Calculated properties

When tetragonal Ga2 Ge1 Y1 [P4/mmm] is calculated with r2SCAN meta-GGA, the germanium 4s occupation number per atom is 1.4, the centre of gravity of the occupied Ge 4s states with respect to the Fermi energy is -8.24 eV, the germanium 4p occupation number per atom is 2.6 and the centre of gravity of the occupied Ge 4p states with respect to the Fermi energy is -3.12 eV.
We ran r2SCAN meta-GGA on orthorhombic In1 Pd8 Zn2 [Immm] and found that its indium 5p occupation number per atom is 1.9 and its centre of gravity of the occupied In 5p states with respect to the Fermi energy is -3.64 eV.